At the r2SCAN meta-GGA level, rhombohedral palladium rhodium telluride PdRh3Te6 (space group R3) shows a Pd 4d PDOS at E_F (states/eV/Pd atom) of 0.55, a Rh 4d PDOS at E_F (states/eV/Rh atom) of 0.61, a Te 5s PDOS at E_F (states/eV/Te atom) of 0.062 and a Te 5p PDOS at E_F (states/eV/Te atom) of 0.50.